Crystal	System	Method	Remark	Result
rutile-structured TiO2 with Ti-site co-substitution of 1 Mg and 1 W per 16-f.u. supercell	lowest-energy supercell configuration found, free of stress, orthorhombic Fmm2	r2SCAN+rVV10	not checked against measurements	effective coordination number of W 5.9; largest displacement of W from its ideal site 0.03 Å; mean bond length of Mg 2.042 Å; shortest bond of Mg 2.027 Å; effective coordination number of Mg 6; largest displacement of Mg from its ideal site 0.01 Å
monoclinic Hf0.5Zr0.5O2, space group P21/c, with Mg on 6.25% and W on 6.25% of cation sites	fully relaxed, single Hf14Zr14Mg2W2O64 SQS	r2SCAN+rVV10	-	effective coordination number of W 6.4; mean bond length of W 1.971 Å; effective coordination number of O 3.3; mean bond length of O 2.115 Å